## AsN3S20Cl4 [P1], gap: HSE06, wavelength: 589, thickness: 500
r²SCAN+D4 with independent particles and HSE06's gap results
ion-clamped dielectric constant within the independent-particle approximation (IPA): 4.31

## SnPd2Sr2 [Fdd2]
r2SCAN meta-GGA results
net magnetization: 0.00 μB/atom

## HgPdRhSr [R3m]
r2SCAN meta-GGA results
net magnetization: 0.00 μB/atom

## NiPa2PTe [P63/mmc]
r2SCAN meta-GGA results
mass per unit volume: 10.57 g/cc
signed distance to the hull of all other phases (positive above): 23 meV atom⁻¹
cohesive energy: 5.63 eV/atom
density of states at the Fermi energy: 0.88 per eV per atom